First-principles data

compound & space group & system & theory & remark & result \\
\hline
MoCoNi$_2$ & Cmcm & - & TM & doubtful: it includes the strain energy of another functional's geometry & energy of formation -0.03 eV/atom \\
K2CdTiO4 & I-4 & Zr substituting for Ti, 1 in 4 & r2SCAN & - & calculated widest gap near the Fermi level 3.383 eV; calculated gap between filled and empty levels 3.383 eV \\
Cd$_3$AlGa$_2$As$_3$Se$_3$ & Cm & - & PBEsol & - & mean electron mass 0.04 m_e \\
VPO$_5$ & P4/nmm & 2D sheet, 1 layer & r2SCAN+D3(BJ) & - & mean electron mass 2.16 m_e \\
Cs2GeBr4ClI & I4mm & - & HSE06 & - & energy of formation -1.26 eV/atom \\
(100)-oriented Rb$_2$PBr$_5$ surface & I4mm & 15.4 Å film & WC & - & ionization energy 5.69 eV \\
CsNa$_2$F$_3$ & Immm & S-for-F substitution (6-fold site), 1 in 15 & SevenNet-0 (machine-learned potential) & - & substitution energy 5.16 eV \\
NbCu$_2$ & - & (110)-oriented slab, about 10 Å thick ({100} on the underlying cubic axes) & mBEEF & - & work function 4.24 eV \\
TiVO$_4$ & I4$_1$md & - & LDA & - & density of states within about 0.4 eV of the Fermi level 0.348 states/eV per atom; spin polarisation near the Fermi level 73.46 %; largest spin moment on one atom 0.904 μB \\
Nb$_4$W$_3$C$_3$N$_4$ & P3m1 & - & HSE06 & - & energy of formation -0.68 eV/atom \\
TiNb$_5$Co$_{16}$Al$_2$ & Fmmm & - & PBEsol & - & energy of formation -0.27 eV/atom \\
(100)-oriented SrCo$_2$Ga$_2$ surface & P4/nmm & 6.2 Å film & PBEsol & - & mean distance to the nearest neighbour 2.466 Å; distance between the film's outermost nuclei 4.422 Å; shortest distance between two atoms 2.234 Å \\
(10-10)-oriented PdNiSn$_2$ surface & P-3m1 & 3.5 Å film & HSE06 & - & calculated band gap 0.00 eV \\
WMo$_3$Ru$_4$ & P-6m2 & - & PET-OMAD-S (machine-learned potential) & without LO-TO splitting & top optical phonon 245 cm-1 \\
Cs2ThH2S4(110) surface & P-1, No. 2 & 9.8 Å thick film & r2SCAN+SOC & - & calculated smallest direct gap 3.023 eV \\
Mg7Sn & I4/mmm & (100) surface, 8.9 Å film & PBEsol & doubtful & density of states within about 0.2 eV of the Fermi level 0.441 states/eV per atom \\
RuNiCu$_8$Al$_2$ & P3m1 & Au-for-Ni substitution, 1 in 4 & HISS & - & density of states within about 0.4 eV of the Fermi level 0.301 states/eV per atom \\
SrBi$_2$Al$_2$O$_7$ & R32 & neutral O monovacancy (2-fold site), 48-atom cell, from the pure elements & r2SCAN+D3(BJ) & - & defect formation energy 6.14 eV \\
Sb2H8IBr & P4mm & - & rev-vdW-DF2 & - & bulk modulus 17 GPa \\
MnGaGe & P4/nmm & Hg-for-Ga substitution, 1 in 8 & HISS & - & density of states within about 0.4 eV of the Fermi level 0.242 states/eV per atom; spin polarisation near the Fermi level 9.51 %; net spin moment of the cell 32.76 μB; largest spin moment on one atom 4.348 μB \\
Hf$_3$Si$_2$ & P4/mbm & Pd-for-Si substitution, 1 in 12 & PET-OMat-S (machine-learned potential) & - & substitution energy 1.24 eV \\
SbGaTe3 & P21/m & - & rVV10 & - & density of states within about 0.2 eV of the Fermi level 0.136 states/eV per atom; shear modulus (Hill average) 11.03 GPa; Young's modulus (Hill average) 28.54 GPa; Poisson's ratio (Hill average) 0.294 \\
LuPd$_2$Si & Pnma & - & r2SCAN & - & volume 16.9 Å³/atom \\
Ba$_2$GaBi$_5$ & I4mm & Sn-for-Bi substitution (12-fold site), 1 in 20 & HSE06 & doubtful: it includes the strain energy of another functional's geometry & substitution energy -0.28 eV \\
Zr$_2$Ni$_4$AlSb & C2/m & - & r2SCAN & - & density of states within about 0.4 eV of the Fermi level 0.506 states/eV per atom \\
(101)-oriented Zr$_4$PtGa surface & P4/mcc & 4.2 Å film & AM05 & - & calculated band gap 0.00 eV \\
(100)-oriented SrCa$_4$S$_5$ surface & C2/m & 11.6 Å film & HSE06 & - & ionization energy 5.05 eV \\
CsRbCdNiF6 & F-43m & - & PBEsol & not the ground state & shear modulus (Hill average) 32.56 GPa; Young's modulus (Hill average) 84.92 GPa; highest zone-centre vibration of the computed cell 466.4 cm⁻¹; largest spin moment on one atom 1.667 μB; energy of mixing from Rb2CdNiF6 and Cs2CdNiF6 in the Fm-3m structure 2.135 meV/atom; Poisson's ratio (Hill average) 0.304 \\
Ag$_2$NiGaF$_8$ & Cmmm & - & LDA & - & density of states within about 0.4 eV of the Fermi level 0.557 states/eV per atom; spin polarisation near the Fermi level -12.74 %; largest spin moment on one atom 1.361 μB \\
Cu4Zn2SnPbS8 & Pm & - & r2SCAN & - & density of states within about 0.4 eV of the Fermi level 0.234 states/eV per atom; energy of mixing from Cu2ZnSnS4 and Cu2ZnPbS4 in the Pmn21 structure 1.016 meV/atom \\
Li$_3$SbS$_3$ & R-3 & Si-for-Sb substitution, 1 in 4 & r2SCAN & - & net spin moment of the cell 1 μB; largest spin moment on one atom 0.266 μB \\
ZrSSe & Pmn2$_1$ & 2D sheet, 3 layers & r2SCAN+D3(BJ)-ATM & doubtful & electron affinity 5.19 eV \\